orthorhombic In3GaAlSb5 (space group Imm2) | r2SCAN | formation energy -0.23 eV/atom
trigonal SrCo2P2 (space group P3_221) | r²SCAN+rVV10 | formation energy -0.77 eV/atom
K2ZnO2 (space group I4/mmm) | r2SCAN | formation energy -1.46 eV/atom
monoclinic Ca7MgSeSTe6 (space group Pm) | PBEsol | formation energy -1.52 eV/atom
La2GeSi (space group Pmc21) | HSE06 | formation energy -0.88 eV/atom
trigonal AlAsSiS (space group P3m1) | r²SCAN+D3(BJ) | formation energy -0.58 eV/atom
trigonal Cd3Hg2Zn3S8 (space group P3m1) | PET-MAD-S 1.6+D3(BJ) (machine-learned potential) | formation energy -0.75 eV/atom
tetragonal Ti3NbMoGe3 (space group P4mm) | optB86b-vdW (remark: doubtful: it includes the strain energy of another functional's geometry) | formation energy -0.25 eV/atom
PSCl (space group P3m1) | rVV10 | formation energy -0.33 eV/atom
anticotunnite Li2S | MACE-MPA-0+D3(BJ) (machine-learned potential) | formation energy -1.43 eV/atom [lab value: Li2S (Fm-3m): formation enthalpy = -441 kJ/mol, or -1.52 eV/atom (298 K)]
orthorhombic KAu2 (space group Imma) | AM05 (remark: doubtful: it includes the strain energy of another functional's geometry) | formation energy -0.09 eV/atom
tetragonal ZrV2B2 (space group I4/mmm) | PBEsol | formation energy -0.67 eV/atom